[r2SCAN with HSE06 band edges] MgSn2O5 in Cmcm, Mg on Sn's site (remark: further charges may be stable): (-/0) defect level above the top of the valence band = 1.78 eV, (-/0) defect level below the bottom of the conduction band = 1.82 eV, (2-/-) defect level above the top of the valence band = 2.20 eV, (2-/-) defect level below the bottom of the conduction band = 1.40 eV
[r2SCAN with HSE06 band edges] LaTa3O9 in No. 62, Zr substituting for La, in the growth regime where the defect forms most readily (remark: further charges may be stable): defect formation energy E^f for a mid-gap Fermi level = -0.10 eV
[DFT (r2SCAN)] TiW7 in No. 123, Hf as a dilute alloying solute (remark: it replaces Ti): solution energy at the solubility limit = 0.72 eV, ΔV on adding the solute = 4.2 Å³ per solute atom
[DFT (r2SCAN)] Sr3MnN4(001) surface in No. 1, outermost layer Sr, subsurface Sr and Sr and, on the other side, outermost layer SrN, subsurface N: averaged surface energy E_surf = 0.85 J m⁻², half the trace of the mean surface stress tensor (tensile positive) = 0.4 N/m